{"compound": "Y2RuNi", "space_group": "P4/mmm", "method": "SevenNet-0 (machine-learned potential)", "lowest ω_opt(Γ) (< 0 if imaginary) [cm⁻¹]": 90.68}
{"compound": "Ta2Fe3Ga", "space_group": "P63/mmc", "method": "PBEsol", "net spin moment [μ_B/atom]": 0.72}
{"compound": "SrLaGa2", "space_group": "P-1", "system": "Ge substituting for Ga (8-fold site), 1 in 16", "method": "AM05", "average DOS within approximately ±0.4 eV of the Fermi level [states/eV per atom]": 0.834}
{"compound": "HfTi2AlN", "space_group": "Cmcm, no. 63", "system": "neutral B_i, supercell size: 30 atoms, reference: pure elements", "method": "r2SCAN", "formation enthalpy [eV]": 0.73}
{"compound": "MoMn2Ga", "space_group": "P4/mmm", "method": "SevenNet-0 (machine-learned potential)", "lowest ω_opt(Γ) (< 0 if imaginary) [cm⁻¹]": 120.4}
{"compound": "CsMgAgS2", "space_group": "Cmme", "system": "neutral Mg vacancy, 30-atom cell, from the pure elements", "method": "r2SCAN+D3(BJ)", "remark": "doubtful: it includes the strain energy of another functional's geometry", "formation enthalpy [eV]": 5.69}
{"compound": "Ge2SnF8", "system": "2D form", "method": "vdW-DF2", "electron affinity χ [eV]": 3.95}
{"compound": "W2C", "space_group": "Pbcn, no. 60", "system": "Cr_W, 1 in every 16 substituted", "method": "HSE06", "substitution energy [eV]": 1.21}
{"compound": "NpOS", "space_group": "P4/nmm, no. 129", "system": "(100) facet, 3.7 Å thick", "method": "PBEsol", "surface energy γ [J/m^2]": 0.54}
{"compound": "Y2H2ClI3", "space_group": "P3m1", "system": "Se substituting for Cl, 1 in 4", "method": "HSE03", "computed largest spacing between adjacent energy levels near the Fermi level [eV]": 3.081, "computed electronic gap between occupied and empty levels [eV]": 0.240, "total spin magnetic moment of the cell [μB]": 1, "largest single-site spin moment (m_max) [μB]": 0.535}
{"compound": "ScCuOS", "space_group": "R-3m, no. 166", "system": "N_O, 1 in every 8 substituted", "method": "SevenNet-0 (machine-learned potential)", "substitution energy [eV]": 3.35}
{"compound": "Sc4SiSe3", "space_group": "I4/mmm, no. 139", "system": "(100) facet, 8.1 Å thick", "method": "SevenNet-0 (machine-learned potential)", "surface energy γ [J/m^2]": 0.57}
{"compound": "Ru", "space_group": "R-3m, no. 166", "system": "(11-20) facet, 4.0 Å thick", "method": "EAM (force field)", "surface energy γ [J/m^2]": 3.03}
{"compound": "beta-HgS", "system": "Zn_Hg, x_Zn = 12.5%", "method": "r2SCAN", "unit-cell edge length a [angstrom]": 5.859, "mean distance between the dopant and its 4 nearest neighbours [angstrom]": 2.383, "lattice volume change on a per-atom basis [%]": -3.475}
{"compound": "AuAg3", "space_group": "C2/m", "system": "(010) surface, 8.6 Å film", "method": "r2SCAN+D3(BJ)", "average DOS within approximately ±0.2 eV of the Fermi level [states/eV per atom]": 0.289}
{"compound": "ZrSn2S2Se4", "space_group": "Cm, no. 8", "method": "PET-MAD-S 1.6+D3(BJ) (machine-learned potential)", "lowest ω_opt(Γ) (< 0 if imaginary) [cm⁻¹]": 45.34}